We ran HSE06 on LaBi5O9 (space group Cm) and found that its theoretical energy band gap is 2.28 eV.